Formula	Symmetry	Case	Functional	Remark	Electron work function [eV]
intermetallic CuBi	#51	sheet, 2L	BEEF-vdW	doubtful	4.00
Pt2PdSn6	P-3m1	(10-10) surface, 7.9 Å film	DFT (LDA)	-	4.63